First-principles data

compound, system, method, remark, result
3-atom Sn nucleus on H-terminated Si(111) (1 H per top Si), "lowest-energy isomer identified, without surface reaction", rev-vdW-DF2, the same calculation in r2SCAN+rVV10 missed its lab check; rests on an intact structure that is metastable against reacting with the surface, binding energy per atom against isolated adatoms (positive if bound) 1.34 eV; energy to detach one atom as an isolated adatom 2.26 eV
"a 3-atom Rh cluster on Ge(100)-(2×1), with one H on each dimer atom", "lowest form found, including any reaction with the surface", DFT-PBEsol, "the same calculation in r2SCAN+rVV10 missed its lab check; it reacts with the surface, and a lower structure may well be missing", binding energy per atom against isolated adatoms (positive if bound) 0.98 eV; energy per atom relative to the bulk metal 0.60 eV; binding energy per atom against free atoms (positive if bound) 6.08 eV
Rh5 on F-terminated α-Al2O3(0001) (bridging F density 15.3 nm⁻²), "lowest-energy isomer identified, without surface reaction", r2SCAN+rVV10, this method missed its lab check, binding energy per atom against isolated adatoms (positive if bound) 2.56 eV; energy to detach one atom as an isolated adatom 3.67 eV; energy per atom relative to the bulk metal 3.03 eV; binding energy per atom against free atoms (positive if bound) 2.76 eV; energy to split into adsorbed clusters of 3 and 2 atoms 4.78 eV
a 4-atom Pd cluster on Cu(100), "lowest form found, unreacted with the surface", r2SCAN+rVV10, "this method missed its lab check; a larger cell may hold a lower, longer shape", binding energy per atom against isolated adatoms (positive if bound) 0.24 eV; energy to detach one atom as an isolated adatom 0.39 eV; binding energy per atom against free atoms (positive if bound) 4.23 eV; energy to split into adsorbed clusters of 2 and 2 atoms 0.48 eV
Rh_4 cluster on the clean RuAl(110) surface, "lowest-energy isomer identified, without surface reaction", r2SCAN+rVV10, "this method missed its lab check; a larger cell may hold a lower, longer shape; the program warned about an electronic state; the slab's magnetism may be an artefact", binding energy per atom against isolated adatoms (positive if bound) 0.35 eV; energy to detach one atom as an isolated adatom 0.28 eV; energy per atom relative to the bulk metal 0.61 eV; binding energy per atom against free atoms (positive if bound) 5.18 eV; energy to split into adsorbed clusters of 2 and 2 atoms 0.55 eV
"a 3-atom Al cluster on Ru(0001), with a quarter layer of O in hcp hollows (2×2)", "lowest form found, unreacted with the surface", DFT-PBEsol, the same calculation in r2SCAN+rVV10 missed its lab check; rests on an intact structure that is metastable against reacting with the surface, binding energy per atom against isolated adatoms (positive if bound) 0.13 eV; energy to detach one atom as an isolated adatom 0.31 eV; energy per atom relative to the bulk metal -0.42 eV; binding energy per atom against free atoms (positive if bound) 4.23 eV
"Mo_3 on O-terminated TiN(111), O filling every site of the next N layer", "lowest-energy isomer identified, without surface reaction", RPBE, the same calculation in r2SCAN+rVV10 missed its lab check; an idealized termination, binding energy per atom against isolated adatoms (positive if bound) 0.52 eV; energy to detach one atom as an isolated adatom 1.30 eV; energy per atom relative to the bulk metal 2.62 eV; binding energy per atom against free atoms (positive if bound) 3.03 eV
a 2-atom Rh cluster on α-cristobalite SiO2(101) with 4.9 F per nm², "lowest form found, unreacted with the surface", HSE06+D3(BJ)//r2SCAN+rVV10, the same calculation in r2SCAN+rVV10 missed its lab check; an atom lies within the surface; rests on an intact structure that is metastable against reacting with the surface; the flat form isn't level, binding energy per atom against isolated adatoms (positive if bound) 0.63 eV; energy to detach one atom as an isolated adatom 1.25 eV
a 5-atom Al cluster on Ta(110), "lowest form found, unreacted with the surface", RPBE, the same calculation in r2SCAN+rVV10 missed its lab check, binding energy per atom against isolated adatoms (positive if bound) 0.32 eV; energy to detach one atom as an isolated adatom 0.42 eV; energy per atom relative to the bulk metal -0.47 eV; binding energy per atom against free atoms (positive if bound) 3.62 eV; energy to split into adsorbed clusters of 3 and 2 atoms 0.61 eV
adsorbed Mg cluster of size n = 6 on W(110), "lowest-energy isomer identified, without surface reaction", r2SCAN+rVV10, "this method missed its lab check; a larger cell may hold a lower, longer shape", binding energy per atom against isolated adatoms (positive if bound) 0.09 eV; energy to detach one atom as an isolated adatom 0.17 eV; energy per atom relative to the bulk metal -0.70 eV; binding energy per atom against free atoms (positive if bound) 2.52 eV; energy to split into adsorbed clusters of 4 and 2 atoms 0.32 eV; energy to split into adsorbed clusters of 3 and 3 atoms 0.29 eV
"a 5-atom Cu cluster on a free monolayer of MoS2, with one top S in 16 missing", "lowest form found, unreacted with the surface", rev-vdW-DF2, the same calculation in r2SCAN+rVV10 missed its lab check; each separated part has a vacancy of its own, binding energy per atom against isolated adatoms (positive if bound) -0.33 eV; energy to detach one atom as an isolated adatom -0.69 eV; energy to split into adsorbed clusters of 3 and 2 atoms 0.27 eV
Ag_3 cluster on the clean GaN(10-10) surface, "lowest-energy isomer identified, without surface reaction", DFT-PBEsol, the same calculation in r2SCAN+rVV10 missed its lab check, binding energy per atom against isolated adatoms (positive if bound) 0.64 eV; energy to detach one atom as an isolated adatom 0.74 eV; energy per atom relative to the bulk metal 0.90 eV; binding energy per atom against free atoms (positive if bound) 2.19 eV